First-principles data

ωB97M-V//PBE0-D3(BJ) run on gas-phase reaction SiF4(NHMe2) → SiF4 + HNMe2 (remark: not checked against measurements) finished: bond dissociation energy at 298 K (as an enthalpy) = 56.0 kJ mol⁻¹, free energy change ΔG for the reaction at 298 K, 1 bar = 8 kJ mol⁻¹, free energy change ΔG for the reaction at 500 K, 1 bar = -25 kJ mol⁻¹, free energy change ΔG for the reaction at 700 K, 1 bar = -58 kJ mol⁻¹
CCSD(T)//PBE0-D3(BJ) run on the gas-phase reaction WCl5(NH3) → WCl5 + NH3 (remark: spin-orbit coupling is treated only roughly) finished: bond dissociation energy at 298 K (as an enthalpy) = 113.4 kJ mol⁻¹
r2SCAN-D4//PBE0-D3(BJ) run on gas-phase reaction MnCp(CO)2(PMe3) → MnCp(CO)2 + PMe3 (remark: this method missed its lab check; a ground state's spin is unsure) finished: bond dissociation energy at 298 K (as an enthalpy) = 225.8 kJ mol⁻¹
r2SCAN-D4//PBE0-D3(BJ) run on gas-phase reaction HfCl3(NMe2) → HfCl2(NMe2) + Cl (remark: not checked against measurements) finished: bond dissociation energy at 298 K (as an enthalpy) = 511.0 kJ mol⁻¹
ωB97M-V//PBE0-D3(BJ) run on gas-phase reaction SiBr4 → SiBr3 + Br finished: bond dissociation energy at 298 K (as an enthalpy) = 362.1 kJ mol⁻¹, free energy change ΔG for the reaction at 298 K, 1 bar = 316 kJ mol⁻¹, free energy change ΔG for the reaction at 500 K, 1 bar = 284 kJ mol⁻¹, free energy change ΔG for the reaction at 700 K, 1 bar = 253 kJ mol⁻¹
ωB97M-V//PBE0-D3(BJ) run on gas-phase reaction Lu(OEt)3 → Lu(OEt)2 + OEt (remark: not checked against measurements) finished: bond dissociation energy at 298 K (as an enthalpy) = 443.3 kJ mol⁻¹, free energy change ΔG for the reaction at 298 K, 1 bar = 398 kJ mol⁻¹, free energy change ΔG for the reaction at 500 K, 1 bar = 364 kJ mol⁻¹, free energy change ΔG for the reaction at 700 K, 1 bar = 330 kJ mol⁻¹
ωB97M-V//PBE0-D3(BJ) in PySCF run on gas-phase reaction AlCl2 → AlCl + Cl (remark: not checked against measurements) finished: bond dissociation energy at 298 K (as an enthalpy) = 280.1 kJ mol⁻¹
r2SCAN-D4//PBE0-D3(BJ) run on the gas-phase reaction CoEt(CO)4 → Co(CO)4 + Et finished: bond dissociation energy at 298 K (as an enthalpy) = 154.2 kJ mol⁻¹
PBE0-D3(BJ) run on gas-phase reaction Hf(NCO)(OMe)3 → Hf(OMe)3 + NCO (remark: not checked against measurements) finished: bond dissociation energy at 298 K (as an enthalpy) = 518.5 kJ mol⁻¹, reaction entropy at 298 K and 1 bar = 203 J/(mol K)
ωB97M(2)//PBE0-D3(BJ) run on gas-phase reaction Li(OMe) → Li + OMe (remark: not checked against measurements) finished: bond dissociation energy at 298 K (as an enthalpy) = 368.4 kJ mol⁻¹
ωB97M-V//PBE0-D3(BJ) run on gas-phase reaction ReI → Re + I (remark: a ground state's spin is unsure) finished: bond dissociation energy at 298 K (as an enthalpy) = 164.4 kJ mol⁻¹, free energy change ΔG for the reaction at 298 K, 1 bar = 140 kJ mol⁻¹, free energy change ΔG for the reaction at 500 K, 1 bar = 123 kJ mol⁻¹, free energy change ΔG for the reaction at 700 K, 1 bar = 106 kJ mol⁻¹
ωB97M(2)//PBE0-D3(BJ) run on the gas-phase reaction B(SiCl3)Cl2 → BCl2 + SiCl3 (remark: not checked against measurements) finished: bond dissociation energy at 298 K (as an enthalpy) = 367.8 kJ mol⁻¹
r2SCAN-D4//PBE0-D3(BJ) run on gas-phase reaction AsMe → As + Me finished: bond dissociation energy at 298 K (as an enthalpy) = 229.6 kJ mol⁻¹
r2SCAN-D4//PBE0-D3(BJ) run on the gas-phase reaction Pt(C5Me5)2 → Pt(C5Me5) + C5Me5 (remark: not checked against measurements) finished: bond dissociation energy at 298 K (as an enthalpy) = 303.7 kJ mol⁻¹
PBE0-D3(BJ) run on gas-phase reaction AsCl3 → AsCl2 + Cl finished: bond dissociation energy at 298 K (as an enthalpy) = 308.0 kJ mol⁻¹, reaction entropy at 298 K and 1 bar = 139 J/(mol K)
PBE0-D3(BJ) run on gas-phase reaction InI3 → InI2 + I (remark: not checked against measurements) finished: bond dissociation energy at 298 K (as an enthalpy) = 242.4 kJ mol⁻¹, reaction entropy at 298 K and 1 bar = 144 J/(mol K)